DFT results

Within r²SCAN, TaMnPt6 (P4/mmm) (remark: metallic, and in good metals electrons carry most of the heat) is found to have a Pugh's ratio B/G of 2.44, a speed of sound (longitudinal) of 4.50 km/s, a transverse sound velocity of 2.32 km/s, an average speed of sound of 2.60 km/s, a characteristic Debye temperature Θ of 311 K and a κ_min of 0.82 W/m·K.

Within r²SCAN, SrAl₂S₄ (I422, #97) is found to have a hull distance of 27 meV per atom, a cohesive energy of 4.65 eV/atom and a mass density of 2.71 g/cc.

V₄Mo₂Ru₃ (P-3m1, #164) was studied in r²SCAN, where its Fermi-level density of states equals 1.00 per eV per atom.

Within r2SCAN+rVV10 shifted to the HSE06 gap, Cd2TeS (R3m) is found to have a static index of refraction (electronic only) of 2.56, a high-frequency dielectric constant of 6.54, a n(589 nm) of 2.67, a static electronic birefringence of 0.002, a double refraction for 589 nm light of 0.142 and a direct absorption onset at α = 1 μm⁻¹ of 0.94 eV.

C₁₈H₁₅F₃O₂S₂ (P-1, #2) was studied in r2SCAN+rVV10, where its Bader volume averaged over C sites equals 9.9 Å3, its Bader volume averaged over H sites equals 6.0 Å3, its Bader volume averaged over O sites equals 16.1 Å3, its Bader volume averaged over S sites equals 26.0 Å3 and its Bader volume averaged over F sites equals 15.0 Å3.

Within r²SCAN, La₂Rh₄CuSb₃ (P-4m2, #115) is found to have a second-order elastic constant C11 of 182 GPa, a second-order elastic constant C12 of 77.6 GPa, a second-order elastic constant C13 of 117 GPa, a second-order elastic constant C33 of 176 GPa, a second-order elastic constant C44 of 46.0 GPa and a second-order elastic constant C66 of 27.7 GPa.

Within r2SCAN+rVV10, C7H8N2O2 (P-1) is found to have a hydrostatic pressure coefficient of the energy gap of -140 meV/GPa, a calculated V(dE_g/dV) of 1.54 eV, a calculated volume deformation potential of the minimum direct band gap of 0.36 eV and a bulk modulus of 11.0 GPa.

Within r²SCAN, NaYW₂O₈ (I-4, #82) is found to have a Bader volume averaged over Na sites of 7.9 Å3, a Bader volume averaged over Y sites of 12.2 Å3, a Bader volume averaged over W sites of 9.9 Å3 and a Bader volume averaged over O sites of 13.9 Å3.

TiCoRhGe (F-43m) was studied in r²SCAN, where its first-neighbor distance r(Co–Ge) equals 2.59 Å, its first-neighbor distance r(Ti–Co) equals 2.59 Å and its first-neighbor distance r(Ti–Rh) equals 2.59 Å.

Within r²SCAN, Ca3Ag9In2 (Immm) is found to have a resistivity–mean free path product along the worst axis of 25.2 ×10⁻¹⁶ Ω m².

Within r2SCAN+rVV10, La8Ge3SbTe4 (R-3m) is found to have a plasma frequency of 2.33 eV, a r.m.s. Fermi speed of 5.77 ×10⁵ m/s, a bulk resistivity × electron mean free path of 52.4 ×10⁻¹⁶ Ω m², a minimum unscreened plasma frequency of 2.30 eV, a largest principal plasma frequency of 2.35 eV and a ρλ along the most favorable axis of 51.9 ×10⁻¹⁶ Ω m².

Within r²SCAN, La₂Au₄GaSi₃ (P-4m2, #115) is found to have an unscreened free-electron (Drude) plasma energy of 4.87 eV, a minimum unscreened ħω_p over polarizations of 3.81 eV, a lowest-energy plasmon of 13.29 eV, an opaque-surface solar absorptance α_sol of 44 %, a visible light transmission (VLT) through a 10 nm film of 23 % and a hyperbolic bandwidth of 0.00 eV.

CaNi₂Ga₂ (I4/mmm, #139) was studied in r²SCAN, where its PDOS(E_F) of calcium 3d orbitals per eV per atom of Ca equals 0.33, its PDOS(E_F) of nickel 3d orbitals per eV per atom of Ni equals 0.46, its PDOS(E_F) of gallium 4s orbitals per eV per atom of Ga equals 0.047 and its PDOS(E_F) of gallium 4p orbitals per eV per atom of Ga equals 0.43.

Cs₂VBr₅Cl (Fmm2, #42) was studied in r2SCAN+U+rVV10, where its net magnetization equals 0.040 T.

K2U3O8(SeO3)2 (P-1) was studied in r²SCAN, where its 4p orbital population per Se atom (occupied states) equals 2.1, its occupied Se 4p band center relative to the valence band maximum equals -4.95 eV, its 2p orbital population per O atom (occupied states) equals 4.6 and its occupied O 2p band center relative to the valence band maximum equals -2.48 eV.

Ba₂CeCdS₅ (Cmc2₁, #36) was studied in r2SCAN+rVV10, where its splitting of the top two valence bands equals 0.02 eV.